Within PBEsol, randomly distributed I_Rh substitutional defects in cubic Rh (Fm-3m, no. 225) (N_defects/N_sites = 5.8/100) is found to have a minimum I–I nearest-neighbor distance of 3.15 Å, a d_min(I–Rh) of 2.54 Å and a minimum Rh–Rh nearest-neighbor distance of 2.60 Å.